First-principles data

S at the coincidence interface of Ru(0001) with Ta-terminated WC-type TaN(0001) (one solute atom per 1.01 nm², matched at 16:13 surface cells, rotated by 13.9°, TaN strained by 2.2% and 2.2%) was studied in RPBE (remark: the same calculation in r2SCAN missed its lab check; an idealized interface, with no sites tried inside the TaN; the conductor would break within itself first), where its free-surface minus interface segregation energy per solute atom (Rice-Wang, negative = embrittling), with the solute on the Ru fracture surface equals -2.91 eV.
A complex of a Zr-site vacancy and a Ta atom occupying a Hf lattice site (V<sub>Zr</sub>–Ta<sub>Hf</sub>) in ordered Hf<sub>0.5</sub>Zr<sub>0.5</sub>O<sub>2</sub> (Pc) (ordered alloy, ground-state structure in each charge state) was studied in DFT-r2SCAN (remark: the supercell may bias an open shell's anisotropy; not checked against measurements), where its minimum principal component of the elastic dipole tensor, charge state -4, Fermi level at the valence band maximum (positive for expansion) equals 1.0 eV, its intermediate principal component of the defect elastic dipole in charge state -4, Fermi energy at the valence-band maximum, positive for a defect that expands the host equals 15.9 eV and its P<sub>max</sub>(q = -4, E<sub>F</sub> = E<sub>VBM</sub>), largest eigenvalue of the elastic dipole tensor (positive = expansion) equals 18.3 eV.
Within r2SCAN+rVV10, the etch step (*Ge)GeH2F + HF(g) → *GeH + GeH2F2(g) (HF breaking the last Ge-Ge back bond) on slab of Ge(111) whose top-layer atoms are each capped with one H (cell area 1.25 nm²) (remark: its k-points omit Γ, so the gap may be too wide) is found to have a theoretical HOMO–LUMO gap of the thin slab before the step, including surface states of 1.49 eV, a theoretical electronic band gap of the thin slab in the transition structure, with surface states included of 1.49 eV and a theoretical thin-slab E<sub>gap</sub> incl. surface states after reaction and desorption of any volatile product of 1.49 eV.
Co interstitial in a-Zr<sub>2</sub>Al<sub>2</sub>O<sub>7</sub> (for q = +2, averaged over cells with only the lowest-energy site of each counted) was studied in DFT-r2SCAN (remark: this method missed its lab check; a learned potential made the glass), where its NN distance around Co equals 1.96 Å.
Within RPBE ΔSCF on r2SCAN+rVV10 geometries, an O atom (in C5O5W; bonded to C; one of 5 alike) of the adsorbed product of the step W(CO)6 → W(CO)5* + CO* on uncovered (111) face of aluminum (surface concentration Γ = 0.91 nm⁻²) (remark: its lab check passed, but had no case like this; the product may have lower forms) is found to have an O 1s BE (vs. E<sub>F</sub>, one-point calibration to experiment) of 532.60 eV.
An F atom (bonded to W; F-W 1.87 Å) of intact adsorbed WF6 on uncovered (110) face of tungsten (surface concentration Γ = 0.88 nm⁻²) was studied in r2SCAN ΔSCF on r2SCAN+rVV10 geometries (remark: not checked against measurements; at best metastable, as a reacted form is lower; a charge-transfer final state, so the main line may lie higher), where its BE(F 1s) + Φ(adsorbate-free surface) − BE(F 1s, F bonded to W in WF<sub>6</sub> gas) equals -4.67 eV and its F 1s BE shift due to final-state effects, referenced to F bound to W in WF<sub>6</sub> vapor (WF of the adsorbate-free surface added to the BE) equals -2.60 eV.
The reaction Si-O + H2O → Si-OH + H-O of one molecule with one Si-O bond in TiSi<sub>2</sub>O<sub>6</sub> (amorphous) (at one 1.64 Å bond selected for low product energy, attacked Si coordinated by 4 O, leaving O by 1 Si and 1 Ti, Si–O–Ti angle 140°) was studied in r2SCAN on r2SCAN+rVV10 geometries (remark: the same calculation in r2SCAN+rVV10 missed its lab check on reaction energies; a learned potential made the glass; the search is unsure in glasses with a metal), where its net reaction energy E<sub>rxn</sub> (reference: molecule in vacuum and empty glass matrix, negative values favorable) equals -0.94 eV.
Within PBEsol ΔSCF on r2SCAN+rVV10 geometries, a Zn atom (bonded to 2 C, and to 2 Ru of the surface) of intact adsorbed ZnMe2 on uncovered (0001) face of ruthenium (surface concentration Γ = 0.99 nm⁻²) (remark: its lab check passed, but had no case like this; its calibration, in a metal, may not carry over; at best metastable, as a reacted form is lower) is found to have a Zn 2p3/2 BE (vs. E<sub>F</sub>, one-point calibration to experiment) of 1021.39 eV.
S on C's site next to a vacancy of Si in 4H-SiC (P63mc) (4H polytype, charge 0, spin 1, on the hexagonal site of C and the hexagonal site of Si, about Cs symmetry, nucleus: Si with 4 C at 1.83 to 1.91 Å, 1.83 Å from the atom with the most spin, mean of 2 alike, the lower in isotropic coupling's size of 2 such) was studied in DD-PBE0 on HSE06 geometries (remark: the isotropic part lacks core polarization), where its isotropic hyperfine interaction with the ²⁹Si nucleus equals 10.9 MHz and its anisotropic HF interaction constant b for ²⁹Si (defined by A∥ = a + 2b) equals -0.44 MHz.
Within DD-r2SCAN, an As atom occupying a Zr lattice site (As<sub>Zr</sub>) in monoclinic O<sub>2</sub>Zr (P2<sub>1</sub>/c) (net magnetization 1 μB (q = 0), 0 μB (q = -1)) (remark: one charge is never the lowest (negative U); such values missed their lab check) is found to have an emission FWHM at 0 K for electron capture in charge state 0 of 0.64 eV.
The reaction Sn-O + HF → Sn-F + H-O of one molecule with one Sn-O bond in ZnSnO<sub>3</sub> (amorphous) (at a representative 2.04 Å Sn–O bond, with the attacked Sn coordinated by 6 O, and the leaving O by 2 Sn and 1 Zn at 127° and 128° to that bond) was studied in r2SCAN+rVV10 (remark: this method missed its lab check on reaction energies; a learned potential made the glass; other bonds change too; the search is unsure in glasses with a metal; the molecule falls apart with no barrier; the attacked bond doesn't fully break; includes a lasting rearrangement of the glass), where its free energy change of the reaction at 25 °C with every gaseous species at 1 bar equals 0.39 eV, its free energy change of the reaction at 400 °C with every gaseous species at 1 bar equals 0.99 eV and its free energy change of the reaction at 900 °C with every gaseous species at 1 bar equals 1.76 eV.
Within rev-vdW-DF2, an ordered monolayer of the thiol C6H5F9S (R-SH → RS* + H*, R = 1H,1H,2H,2H-perfluorohexyl, H* on a surface anion) on bare wurtzite ZnO(10-10) (remark: not checked against measurements; a small difference, which magnifies errors) is found to have a differential reaction energy per molecule from 1.99 to 2.39 molecules/nm² (negative = favorable) of -1.9 eV and a differential reaction energy per molecule from 2.39 to 2.98 molecules/nm² (negative = favorable) of -2.1 eV.
Within DD-RSH-CAM, an Au atom occupying a Sc lattice site (Au<sub>Sc</sub>) in ordered Sc<sub>0.125</sub>Al<sub>0.875</sub>N (Cm) (atomically ordered alloy) (remark: a further charge may be stable) is found to have a lowest thermodynamically stable charge state of -2 e.
the product complex of the gas-phase ligand exchange InF3 + TiCl4 → InClF2 + TiCl3F (singlet) was studied in r2SCAN-D4//ωB97X-D3(BJ) (remark: not checked against measurements), where its ΔH(298 K) relative to separated reactants equals -211.5 kJ mol⁻¹.
Within r2SCAN+rVV10, the reaction Y-O + HBr → Y-Br + H-O of one molecule with one Y-O bond in Y<sub>2</sub>O<sub>3</sub> (amorphous) (at one 2.28 Å bond picked for a low transition state and for a low product, with the attacked Y bonded to 5 O, and the leaving O to 4 Y at angles of 92°, 92° and 132° to the bond) (remark: this method missed its lab check on reaction energies; a learned potential made the glass; other bonds change too; the search is unsure in glasses with a metal; the molecule falls apart with no barrier; the attacked bond doesn't fully break; includes a lasting rearrangement of the glass) is found to have a net reaction energy E<sub>rxn</sub> (reference: molecule in vacuum and empty glass matrix, negative values favorable) of -1.66 eV.
a C vacancy near the interface of SiO<sub>2</sub> on the (1-100) face of 4H-SiC (in 4H-SiC, 3.8 Å from interface 2, site coordinated by 4 Si) was studied in HISS (remark: one site in one model; shallow levels aren't counted), where its equilibrium charge state for E<sub>F</sub> = E<sub>VBM</sub> of 4H-SiC equals 2 e and its defect charge state with the Fermi level at the conduction band edge of 4H-SiC equals -2 e.
Within DFT-r2SCAN, Al<sub>3</sub>Ta (I4/mmm) (D0₂₂, uniaxial deformation normal to (001) with the transverse lattice clamped) (remark: past the first instability in r2SCAN) is found to have a tensile stress (true) at 18% extension of 30.9 GPa, a tensile stress (true) at 21% extension of 32.1 GPa, a tensile stress (true) at 24% extension of 32.6 GPa, a tensile stress (true) at 27% extension of 32.3 GPa and a tensile stress (true) at 30% extension of 31.5 GPa.
Within HSE06-D3(BJ)//r2SCAN+rVV10, the etch step *Al + *NH2 + HF(g) → *Al-F + NH3(g) (HF turning NH2 into NH3; once the site has reacted with 1 HF) on AlN(10-10) with each surface Al terminated by one F and each surface N by one H (cell area 0.93 nm²) (remark: not checked against measurements) is found to have a binding energy of the reactant to the surface (negative if bound) of -0.51 eV, a ΔE<sub>rxn</sub> with reactants and products at infinite separation of -0.80 eV, a reaction energy before product desorption (relative to isolated reactants) of -1.93 eV and a desorption energy E<sub>des</sub> of the volatile product of 1.13 eV.
Within LC-ωPBE-D3(BJ)/SMD//B3LYP-D4, the aqueous cleavage of the Si-O bond of Si(CH=CH2)(CH3)2-OSiH3 (a cluster model of a silylated oxide or low-k film) by H3PO4 (adduct-free direct pathway, 1 M etchant, 3 added explicit waters) (remark: this method missed its lab check; the change with temperature is unreliable) is found to have a log10 of the Eyring rate constant per bond (s⁻¹) at 80 °C and 1 M etchant of -2.8 and a log10 of the Eyring rate constant per bond (s⁻¹) at 160 °C and 1 M etchant of -1.7.
HCOOH on aminated monoclinic HfO<sub>2</sub>(001) bearing 3.8 nm⁻² bridging NH<sub>2</sub> and 3.8 nm⁻² bridging OH (coverage 0.95 per nm², reacted: split into CHO2 (on Hf) and H (on N), 1 O-H bond opened) was studied in RPBE-D3//r2SCAN+rVV10 (remark: not checked against measurements; the surface is metastable, as it has a lower form; other products may be lower), where its adsorption energy of the reacted state relative to the gas-phase molecule (negative if exothermic) equals -1.28 eV.
the reaction AlH(CH3)* → AlH* + CH3* on Al-terminated Ni2Al3(10-11) was studied in RPBE//rev-vdW-DF2, where its activation barrier relative to the adsorbed reactant equals 0.74 eV.
A Rh atom occupying a Ge lattice site (Rh<sub>Ge</sub>) in quartz-type GeO<sub>2</sub> was studied in DD-RSH-CAM, where its shortest Rh–O separation, defect charge +5 equals 1.71 Å, its off-center distance of the Rh dopant, charge state +5 equals 1.99 Å, its shortest Rh–O separation, defect charge +4 equals 1.82 Å, its off-center distance of the Rh dopant, charge state +4 equals 1.99 Å, its shortest Rh–O separation, defect charge +1 equals 1.75 Å and its off-center distance of the Rh dopant, charge state +1 equals 0.27 Å.
Within LAK ΔSCF on r2SCAN geometries, an O atom (neighbours Ga at 1.87 Å (which has 5 O), Zn at 2.02 Å (4 O), Ga at 2.10 Å (5 O), In at 2.25 Å (5 O)) in amorphous indium gallium zinc oxide with an atomic ratio of In:Ga:Zn = 1:1:4 (defect-free quenched configuration #6) (remark: not checked against measurements; a learned potential made the glass) is found to have a ΔBE(O 1s) relative to the O mean in the defect-free film of -0.14 eV.
Within RPBE, H diffusion along the Σ5 (210)[001] symmetric tilt grain boundary in fcc Au (remark: the same calculation in r2SCAN missed its lab check) is found to have a hydrogen interstitial migration energy in the [001] direction of 0.19 eV and a hydrogen interstitial migration energy in the [1-20] direction of 0.20 eV.